Calculations on a Ga atom (bonded to 4 O; 3.60 Å from the defect) at an O vacancy holding one H (charge -1; as H on metal; the missing O was bonded to 1 Ga and 3 Zn; nearest metals Zn at 1.8 Å, Zn at 1.9 Å, Zn at 2.0 Å, Ga at 3.0 Å and In at 3.3 Å) in am-InGaZnO₄ with LAK on r2SCAN geometries (remark: such values missed their lab check; a learned potential made the glass; it may ionize in a larger cell; metals trap two of the electrons, and in HSE06 such forms are almost never as stable as charge +1) yield a ⁷¹Ga NMR quadrupolar coupling parameter C_Q of 18.6 MHz.